Simulation summary

MS2 gives tetragonal BaCdGa2Al (I-4m2) (remark: doubtful: it includes the strain energy of another functional's geometry) an energy of formation of -0.39 eV per atom.
DFT-HSE06 predicts that rhombohedral YGaO3 (R-3c) has an energy of formation of -2.78 eV per atom.